DFT results

hexagonal AlB₂ [P6/mmm], +2.4% [11-20] uniaxial strain / HSE / volume per atom 8.6 Å³ per atom
rhombohedral La₂Ru₃Pt [R-3m] / GGA-PBEsol / cell length a 5.295 Å / c-axis lattice parameter 13.74 Å / density 11.59 g/cc / avg. NN distance r_NN 2.823 Å
tetragonal Ga₂S₅ [I4/m] / GGA-PBEsol / Hill-averaged shear modulus G_H 27.50 GPa / modulus of elasticity (Hill average) 63.36 GPa / C11 72.14 GPa / C12 -13.03 GPa / C13 14.25 GPa
tetragonal PbSe₂ [I4/mcm], -1.5% [100] uniaxial strain / optB88-vdW / strain energy E_s 0.449 meV/atom / σ_uniaxial (tensile > 0) -0.316 GPa
trigonal CsKZrF₆ [P312], (10-10) plane strained biaxially by -4.5% / GGA-PBEsol / volume per atom 21.8 Å³ per atom
trigonal Sc₃NiPt₂ [P-3m1] / PET-OMAD-S (machine-learned potential) / volume per atom 16.7 Å³ per atom
CsRbMg2Bi2 [P4mm] / LDA / calculated band gap 0.28 eV
RbVOBr3Cl [P1] / HSE / calculated band gap 2.05 eV